{"formula": "AlBiSe3", "sg": "C2/m", "xc": "rVV10", "average Bi-site bond length (3 nearest neighbors) [Å]": 2.781}